HSE06-D3(BJ)//r²SCAN+rVV10 run on Si(110) with H termination away from the reaction site, reaction BCl3(g) → BCl2* + Cl* (dissociative adsorption) at two bonded surface atoms (bare Si and bare Si), lateral cell area of 1.25 nm² (remark: not checked against measurements) finished: E_ads before reaction (negative = bound) = -0.48 eV, energy change on going from the separated reactants to the product = -2.42 eV
r²SCAN+rVV10 run on Si(110) with H termination away from the reaction site, reaction SiHCl3(g) → SiHCl2* + Cl* (dissociative adsorption; SiHCl2 goes to the Ge atom and Cl to the Si atom) at two bonded surface atoms (bare Si and bare Ge), lateral cell area of 1.25 nm² (remark: not checked against measurements) finished: E_ads before reaction (negative = bound) = -0.36 eV, energy change on going from the separated reactants to the product = -2.11 eV
HSE06-D3(BJ)//r²SCAN+rVV10 run on 4H-SiC(000-1), with one H on each top C atom, etch step (*Si)3CH + H2O(g) → (*Si)3C(OH) + H2(g) (H2O replacing H), 0.98 nm² cell (remark: not checked against measurements; on the hexagonally stacked one of this polytype's two terraces) finished: adsorption energy E_ads before reaction (negative = exothermic) = -0.16 eV, net energy change from isolated reactants to isolated products = 1.55 eV, reaction energy from separated reactants to adsorbed products = 1.48 eV, energy required to desorb the volatile reaction product = 0.07 eV
rev-vdW-DF2//r²SCAN+rVV10 run on amorphous InGaZnO4 with 6.9 OH per nm², reaction O-H* + In(acac)3 → O-In(acac)2* + Hacac (first ligand exchange), 1.16 nm² cell (remark: not checked against measurements; one patch of a glass that a learned potential made) finished: E_ads before reaction (negative = bound) = -1.59 eV, E(separated products) − E(separated reactants) = -0.96 eV, reaction energy from separated reactants to adsorbed products, before desorption = -1.01 eV, energy needed to release the adsorbed product into the gas phase = 0.04 eV